DFT results

With r2SCAN with HSE06 band edges + a polaron self-interaction correction, we obtain for B on In's site in InAl7N8 [Cm] (an ordered alloy) a zero-phonon energy for electron capture at a centre of charge +1 of 3.66 eV, an E_rel (e⁻ capture at q = +1) of 1.21 eV, an average phonon energy for electron capture in charge state +1 of 59 meV, a S (Huang–Rhys, lower bound) for e⁻ capture at q = +1 of 20.6, a classical electron capture barrier for charge state +1 of 1.25 eV and a free-to-bound emission linewidth at 300 K (electron capture in charge state +1) of 0.69 eV.
Calculations on a shorted capacitor of monoclinic (P21/c) Hf0.5Zr0.5O2 (001) between O-ended RuO2(100) electrodes (8 cation planes thick, ordered alloy, clamped to the polar phase's lattice, twofold axis a along the polar phase's long axis, rutile RuO2 strained to fit the film, abrupt single-domain model, at the wider of its two interfaces) with r2SCAN+rVV10 (remark: not checked against measurements; the film reconstructed here) yield an areal number density of film Zr to electrode Ru contacts of 6.3 per nm², a minimum distance between Zr in the film and Ru in the electrode of 2.97 Å and an interatomic distance averaged over Zr(film)···Ru(electrode) contacts of 3.34 Å.
With r2SCAN+rVV10//rev-vdW-DF2, we obtain for the reaction 2 Ni(EtCp)2(g) + 9/2 [AlH(CH3)2]2(g) → Ni2Al3(s) + 6 Al(CH3)3(g) + 4 cyclo[C(CHCH3)CHCHCHCH](g) + 13/2 H2(g) (remark: this method missed its lab check, putting depositions too far uphill) an electronic energy of reaction of 4.29 eV, a Gibbs free energy of reaction at 200 °C and 1 bar partial pressure of each gas of -3.37 eV, a Gibbs free energy of reaction at 300 °C and 1 bar partial pressure of each gas of -4.77 eV and a Gibbs free energy of reaction at 400 °C and 1 bar partial pressure of each gas of -6.17 eV.
With r2SCAN ΔSCF on r2SCAN+rVV10 geometries, we obtain for a surface Hf atom (bonded to 6 O; 0.9 Å below the adsorbate-free surface's top heavy atom) beside reacted Si2H6 (split into H5Si2 (on Hf and O) and H (on Hf)) on bare monoclinic-phase HfO₂ (001) substrate (coverage 0.95 × 10¹⁴ cm⁻²) (remark: its lab check passed, but had no case like this; the surface is metastable, as it has a lower form; other products may be lower; less sure for a transition metal in a compound) a Hf 4f7/2 binding energy shift relative to the substrate peak of -0.04 eV, a Hf 4f7/2 BE shift from the substrate line (initial-state part only) of -0.15 eV and a Hf 4f7/2 final-state shift vs. the substrate line of 0.11 eV.
With HSE06 on r2SCAN geometries, we obtain for a Zn atom (bonded to 3 O and 1 H; to 4 O without the defect; 1.87 Å from the defect) at an O vacancy holding two H (charge 0; as two H on metals; the missing O was bonded to 1 In and 3 Zn; nearest metals Zn at 1.8 Å, In at 1.9 Å, Zn at 2.0 Å, Zn at 3.2 Å and Zn at 3.2 Å) in amorphous InGaZnO4 of low density (4.75 g/cm³) (remark: such values missed their lab check; a learned potential made the glass; includes a lasting rearrangement of the glass) a nuclear quadrupole coupling constant C_Q of ⁶⁷Zn of -35.6 MHz.
Calculations on an O atom (neighbours Ga at 1.82 Å (which has 4 O), In at 2.07 Å (5 O), In at 2.13 Å (5 O); 3.49 Å from the defect) at an O vacancy holding one H (charge +1; as H on metal; the missing O was bonded to 2 In and 2 Zn; nearest metals Zn at 1.7 Å, In at 2.0 Å, In at 2.6 Å, Zn at 2.8 Å and Zn at 3.0 Å) in amorphous 5:1:6 indium-gallium-zinc oxide with HSE06 ΔSCF on r2SCAN geometries (remark: not checked against measurements; a learned potential made the glass; without the cell's charged background, about 0.2 eV higher per unit of positive charge) yield an EB(O 1s) − ⟨EB(O 1s, defect-free film)⟩ of 0.34 eV.
With rev-vdW-DF2//r2SCAN+rVV10, we obtain for the reaction HCl(g) → HCl(surface, split or whole) on 4H-SiC(0001), with one H on each top Si atom, after adsorbing 3.1 HCl per nm² (0.98 nm² cell) (remark: r2SCAN+rVV10 missed its lab check on metals; a rebuilt layer, which a real surface needn't reach; on the hexagonally stacked one of this polytype's two terraces) an integral reaction energy at this coverage, averaged from zero coverage of -0.56 eV and a mean differential reaction energy over the coverage step from 2.0 per nm² to this coverage of -0.65 eV.
Calculations on a Ca-on-Al substitution next to a F-on-O substitution in sapphire (Al₂O₃) (charge +1, spin 1/2, about C1 symmetry, nucleus: Al with 6 O at 1.80 to 2.03 Å, 2.0 Å from the atom with the most spin) with HSE06 (remark: the isotropic part lacks core polarization) yield an isotropic hyperfine parameter a for ²⁷Al of -14.5 MHz and a ²⁷Al dipolar hyperfine coupling b (A∥ = a_iso + 2b) of -0.57 MHz.